First-principles data

LAK run on Mo2Nb2Se5S (Pm) (remark: doubtful: it includes the strain energy of another functional's geometry) finished: energy of mixing from NbMoSe3 and NbMoS3 in the P21/m structure = 20.90 meV/atom
LAK run on Nb2Mo2Se3S3 (Pm) (remark: doubtful: it includes the strain energy of another functional's geometry) finished: energy of mixing from NbMoSe3 and NbMoS3 in the P21/m structure = 13.19 meV/atom